DFT (PBEsol) predicts that the band of the rock of CH3 bonded to N (mixed with the umbrella of CH3 bonded to Si; the highest in wavenumber of 4 such; one mode per cell) at the reacting site before the step O-H* + O-SiMe2(NMe2)* → (O)2SiMe2* + HNMe2 (earlier: SiMe2(NMe2)2 binds at O-H and loses NMe2 as HNMe2) on a-SiO₂ surface at a coverage of 4.1 OH/nm² (1.5 nm² per periodic cell) (remark: not checked against measurements; one small patch, and a learned potential made the glass; rough, from few k-points) has an IIR per cell (in-plane, x + y) of 23 km/mol. rev-vdW-DF2 gives the band of the Si-H stretch of SiH bonded to three Si (one mode per cell) at the reacting site after the step Si-H* + HfI4 → Si-HfI3* + HI on Si(100)-(2×1):H with one H bonded to each Si of every dimer (1.2 nm² per periodic cell) (remark: not checked against measurements; the product may have lower forms) a surface-normal component of the infrared intensity per cell of 6.0 km/mol.